SCAN gives monoclinic InGa7P5As3 [#8] ([010] axis strained uniaxially by +2%) a calculated Eg^dir of 0.949 eV.

GGA-PBE predicts that InGaPAs [P3m1] has a cell parameter a of 4.130 Å, a c-axis lattice parameter of 6.800 Å, a mass density of 4.803 g cm⁻³ and an average nearest-neighbor distance of 2.465 Å.